Calculated properties

When the reactant complex of the gas-phase reaction MoH2Cp2 + Si(OH)3(Si(OH)3) → MoH(Si(OH)3)Cp2 + SiH(OH)3 (singlet; second reactant: a molecular model of an oxygen vacancy, which is an Si-Si bond; surface modeled: silica) is calculated with ωB97X-D3(BJ), the Si-H distance (bond that the reaction forms) is 2.87 Å and the Si-H Mayer bond order (bond that the reaction forms) is 0.02.